First-principles data

Q: What does rev-vdW-DF2//r2SCAN+rVV10 give for the removal of one surface atom as SiF(g) on F-exchanged Si(100)-(2×1):H (one H per dimer atom) with 3.4 H per nm² converted to F (A = 1.18 nm² per surface cell) (remark: not checked against measurements; an upper bound)?
A: The removal energy (at the easiest site found, with any ligands taken from the surface) is 5.76 eV.

Q: What does transition-state theory on rev-vdW-DF2//r2SCAN+rVV10 give for the reaction O-H* + MoCl5 → O-MoCl4* + HCl at a full inhibitor layer of (dimethylamino)trimethylsilane (bound by SiMe3(NMe2) + H* → SiC3H9* + C2H7N; 3.0 per nm²) on hydroxylated ZrO2(-111) in the monoclinic phase, with 4.5 bridging OH/nm² (1.33 nm² supercell, gas pressure 10 Pa) (remark: not checked against measurements; a surface atom is drawn up, over an unknown barrier; from a constrained structure, not a true saddle; other bonds change too; with estimated vibrations)?
A: The log10 of the net rate per site in s⁻¹, ignoring competing reactions (250 °C) is -22.5, the log10 of the net rate per site in s⁻¹, ignoring competing reactions (400 °C) is -17.6 and the log10 of the net rate per site in s⁻¹, ignoring competing reactions (550 °C) is -14.4.

Task: estimate the optB88-vdW//rev-vdW-DF2 result for the reaction Mo((CH3)3CN)2(N(CH3)2)2* → Mo((CH3)3CN)(N(CH3)2)2* + (CH3)3CN* on Mo(321) (remark: this method puts whole depositions too far uphill).
Answer: reaction energy (each species adsorbed separately) -2.00 eV

Task: estimate the HSE06 on r2SCAN geometries result for InGaZnO4 (R3m) with Ti on 25% of the Zn sites (3.1×10²¹ cm⁻³) (crystal with Ga and Zn in separate layers, periodic array of neutral dopants, at the undoped r2SCAN lattice, no spin-orbit coupling) (remark: not checked against measurements; dopant states pin the Fermi level, so the carrier count is an estimate).
Answer: dopant scattering potential for electrons (rms matrix element times cell volume, between states 1.12 Å⁻¹ apart and 2.69 eV from the band edge) 8 eV Å³

Task: estimate the PBEsol on rescaled RPBE geometries result for interstitial N diffusion in cobalt (P63/mmc) (ferromagnetic phase) (remark: the same calculation in RPBE missed its lab check on diffusivities).
Answer: migration barrier for diffusion in three dimensions (without zero-point energy) 1.36 eV and migration barrier for diffusion in three dimensions (with zero-point energy from RPBE) 1.34 eV

Task: estimate the HSE06 (relaxed in HSE06) result for interstitial H in amorphous In-Zn-O with an In/Zn atomic ratio of 2/1 (structure 4, 168 atoms per cell) (remark: a learned potential made the glass; not checked against measurements; the RPA puts such levels lower in energy).
Answer: transition level below conduction band (+1/-1, between each charge's most stable site, counting only the hydride at -1) -1.12 eV and transition level below conduction band (+1/-1, between each charge's most stable site) -0.89 eV

Task: estimate the RPBE ΔSCF on r2SCAN+rVV10 geometries result for an O atom (in C8H10O2Ru; bonded to C; one of 2 alike) of the adsorbed product of the step Ru(dmbd)(CO)3 → Ru(dmbd)(CO)2* + CO* (dmbd = 2,3-dimethylbutadiene) on clean Pt(111) (surface coverage 0.94 nm⁻²) (remark: not checked against measurements; the program warned about the relaxation's electronic state; the product may have lower forms).
Answer: core-level O 1s binding-energy shift (relative to O bonded to C in gaseous Ru(dmbd)(CO)3, after adding the adsorbate-free surface's work function) -2.42 eV

Task: estimate the r2SCAN with HSE06 band edges result for an interstitial Mo atom (Mo_i) in trigonal lithium niobate (remark: a lower state may be missing; less sure for a partly filled d or f shell; an unsure finite-size correction; a charge may not be stable; the host's gap is unsure; the guest may have taken a host atom's site).
Answer: transition level above valence band (+6/+5) 2.69 eV, transition level below conduction band (+6/+5) 2.34 eV, transition level above valence band (+5/+4) 2.89 eV and transition level below conduction band (+5/+4) 2.14 eV

Q: What does harmonic transition-state theory on RPBE//rev-vdW-DF2 give for the dissociation step *CH2CCO → *CH2C + *CO on the (111) facet of Rh?
A: The log10 of the forward rate constant in s⁻¹ (200 °C) is 11.1, the log10 of the forward rate constant in s⁻¹ (300 °C) is 11.4, the log10 of the forward rate constant in s⁻¹ (400 °C) is 11.7, the log10 of the backward rate constant in s⁻¹ (300 °C, per site at unit coverages) is 1.0 and the log10 of the reaction probability per collision from the gas (300 °C) is 0.0.

Task: estimate the r²SCAN result for an In atom (with a share of the trapped electrons; neighbours O at 2.15, 2.20 and 2.22 Å; nearest metal In at 2.85 Å; 2.95 Å from the defect) at interstitial H (charge -1; as a hydroxyl; nearest metals Ga at 2.7 Å, In at 2.8 Å, In at 2.8 Å, Zn at 2.9 Å and In at 2.9 Å) in glassy InGaZnO4 (remark: such values missed their lab check, which had only other elements; a learned potential made the glass; it may ionize in a larger cell; metals trap two of the electrons, and in HSE06 such forms are almost never as stable as charge +1).
Answer: quadrupole coupling C_Q of ¹¹⁵In -288 MHz and field-gradient asymmetry η 0.58

Q: What does transition-state theory on r2SCAN+rVV10 give for the reaction Si-O + H2O → Si-OH + H-O of one molecule with one Si-O bond in porous OSG (SiCOH) network of composition Si27C18O45H54 with three Si atoms for every two methyl groups (attack at the Si of one SiO3C1 unit, 1.63 Å bond taken as typical, leaving O shared by 2 Si with a bridging angle of 133°) (remark: not checked against measurements; the glass is a bond-switching model; no tunnelling or back reaction)?
A: The log10 of the prefactor in s⁻¹ (including the zero-point term, 900 °C) is 12.0.

Task: estimate the ωB97X-D3(BJ) result for gaseous TiCl2(OEt)⁻ (triplet, anion of: dichloro(ethoxo)titanium).
Answer: Hirshfeld charge on the Ti atom 0.18 e, Hirshfeld charge on each Cl atom -0.42 e, Hirshfeld charge on the ethoxo ligand -0.34 e, Hirshfeld spin population on the Ti atom 1.87, Hirshfeld spin population on each Cl atom 0.05 and Hirshfeld spin population on the ethoxo ligand 0.03

Q: What does B3LYP-D4/C-PCM give for the reaction in which Br2 in water oxidizes the aluminum–antimony bond of the AlSb model cluster Al(OH)2(H2O)-SbH2 (one-step oxidation pathway at c_etchant = 1 M, model with 3 additional explicit H₂O) (remark: this method missed its lab check; the metal has fewer neighbors than in many solids, so may react far more easily than its film; the metal may hold too few waters; ωB97M-V's barriers on metals are below measured ones)?
A: The Gibbs energy rise at 25 °C (between the two points that set ωB97M-V's barrier) is 37.7 kJ/mol.

Q: What does HSE06 ΔSCF on r2SCAN geometries give for an O atom (neighbours Ga at 1.82 Å (which has 4 O), Zn at 1.89 Å (4 O), Zn at 1.94 Å (4 O)) in non-crystalline In–Ga–Zn oxide with [In]:[Ga]:[Zn] = 1:1:4 (melt-quench model no. 4, without defects) (remark: not checked against measurements; a learned potential made the glass)?
A: The core-level O 1s binding-energy shift (relative to its element's mean in the defect-free film) is -0.15 eV.

Task: estimate the RPBE//r2SCAN+rVV10 result for the reaction aniline → NHPh* + H* (dissociative adsorption) on clean W(110) (lateral cell area of 1.13 nm²) (remark: not checked against measurements).
Answer: adsorption energy before reaction (negative if bound) -1.34 eV, reaction energy (from the separated reactants to the product) -1.46 eV and reaction energy (from the separated reactants to the product, at the best site found) -1.76 eV

Q: What does r2SCAN+rVV10 give for 3-hexyne adsorbed on amorphous SiO2 with 2.1 OSiMe3 and 2.1 OH per nm² (coverage 0.69 per nm², reacted: C7H13 (with CH3 from the surface, on Si)) (remark: not checked against measurements; one small patch, and a learned potential made the glass; the surface is metastable, as it has a lower form; other products may be lower)?
A: The reactive adsorption energy from the gas (negative if exothermic) is -1.59 eV.